A nitrogen–hydrogen defect pair (N_i–H_i) in hexagonal gallium mononitride (charge +1, spin 1/2, about C1 symmetry, nucleus: Ga with 4 N at 1.89 to 1.97 Å, 2.74 Å from the atom with the most spin) was studied in HSE06 (remark: the isotropic part lacks core polarization), where its ⁶⁹Ga principal hyperfine coupling constant (smallest in magnitude) equals 60.9 MHz, its gallium-69 hyperfine parameter along the principal axis of second-strongest coupling equals 61.4 MHz and its gallium-69 hyperfine parameter along the principal axis of strongest coupling equals 109 MHz.
the gas-phase dissociative electron attachment e⁻ + Hmmp → CH3OCH2C(CH3)OH⁻ + CH3 (parent molecule: 1-methoxy-2-methyl-2-propanol) was studied in r2SCAN-D4//ωB97X-D3(BJ) (remark: not checked against measurements), where its 0 K thermochemical limit for the reaction equals 3.30 eV.
An In atom (with a share of the trapped electrons; neighbours O at 2.14, 2.21, 2.25 and 2.40 Å; nearest metal Ga at 2.89 Å; 1.68 Å from the defect) at an O vacancy (charge 0; the missing O was bonded to 2 In and 1 Ga; nearest metals Ga at 1.6 Å, In at 1.7 Å, In at 2.2 Å, Zn at 3.8 Å and In at 3.9 Å) in amorphous In-Ga-Zn oxide (In:Ga:Zn = 2:1:1) was studied in LAK ΔSCF on r2SCAN geometries (remark: not checked against measurements; a learned potential made the glass), where its indium 3d core-level binding energy minus its mean value in the film without defects equals 0.11 eV.
Within transition-state theory on rev-vdW-DF2//r2SCAN+rVV10, the reaction O-H* + Al(iBu)3 → O-Al(iBu)2* + isobutane (Al(iBu)3 = triisobutylaluminium) on amorphous SiO2 with a methylated surface, used as a model of SiOCH, having 2.8 Si-CH3 and 1.4 OH per square nanometer (1.45 nm² cell, gas at 10 Pa) (remark: this method missed its lab check on sticking probabilities; crowded by its periodic images; one patch of a glass that a learned potential made; the slab may have a lower form) is found to have a base-10 logarithm of the per-site net rate in s⁻¹ at 150 °C, assuming no competing reactions of 4.3, a base-10 logarithm of the per-site net rate in s⁻¹ at 250 °C, assuming no competing reactions of 4.2, a base-10 logarithm of the per-site net rate in s⁻¹ at 350 °C, assuming no competing reactions of 3.9 and a base-10 logarithm of the per-site net rate in s⁻¹ at 450 °C, assuming no competing reactions of 3.3.
The initial uptake of HfCl4 after the inhibitor dichlorodimethylsilane (100 Pa; a full layer wherever it stays) on bare tungsten(110) versus amorphous SiO2, OH coverage 4.1 nm⁻² (precursor at 10 Pa) was studied in transition-state theory on optB88-vdW//r2SCAN+rVV10 (no better than guessing on published processes) (remark: r2SCAN+rVV10 missed its lab check on sticking probabilities; first steps on ideal surfaces, not a film's selectivity; one patch of a glass that a learned potential made; the limits are for a further step that takes 1 s or no time; the slab has a lower form; this approach missed its lab check on selectivity; uptake on W(110) is rough), where its lower bound on log10(r_uptake on W(110) / r_uptake on SiO2) at 150 °C equals -8.9, its lower bound on log10(r_uptake on W(110) / r_uptake on SiO2) at 250 °C equals -10.6, its lower bound on log10(r_uptake on W(110) / r_uptake on SiO2) at 350 °C equals -6.5, its upper bound of log_10(r_W(110)/r_SiO2), r = uptake rate, at 150 °C equals 0.0, its upper bound of log_10(r_W(110)/r_SiO2), r = uptake rate, at 250 °C equals 0.0 and its upper bound of log_10(r_W(110)/r_SiO2), r = uptake rate, at 350 °C equals 5.2.
Within r2SCAN-D4//ωB97X-D3(BJ), the gas-phase dissociation GaHCl → GaH + Cl (remark: not checked against measurements) is found to have a bond cleavage energy at 0 K of 3.19 eV.
Within rev-vdW-DF2, an overlayer of N(CH3)2 on Si-terminated Mo5Si3(110) (1.01 nm² cell) (remark: not checked against measurements; the surface itself rearranges; a forced packing, past saturation) is found to have an E_f/adsorbate (mean) at 8.0 per nm², gas references CH4, NH3 and H2 of 2.89 eV.
An N atom (in C2H7NOZr; bonded to 2 C and Zr, and to Zr of the surface) of the adsorbed product of the step (O)2Zr(NMe2)2* + H2O → (O)2Zr(NMe2)(OH)* + HNMe2 (earlier: Zr(NMe2)4 binds at O-H and loses NMe2 as HNMe2, then the grafted group loses NMe2 as HNMe2 to another O-H) on OH-terminated m-ZrO2(-111) (4.5 bridging OH nm⁻²) (coverage 0.75 per nm²) was studied in HSE06 ΔSCF on r2SCAN+rVV10 geometries (remark: not checked against measurements; the product may have lower forms), where its ΔBE(N 1s) relative to N bound to 2 C and Zr in Zr(NMe2)4(g) equals -0.63 eV.